First-principles data

formula  symmetry  system  theory  remark  equilibrium activation energy of diffusion by Ru vacancies, from its most stable site (Ru-rich) [eV]  equilibrium activation energy of diffusion by Ru vacancies, from its most stable site (Al-rich) [eV]
Ru2Al3  I4/mmm  Si in solid solution, chemical potentials bounded by the elemental phases or spontaneous vacancy formation, competing compounds not considered  DFT (r2SCAN)  this method missed its lab check; may not be converged with the cell's size; this route is in doubt  8.31  3.20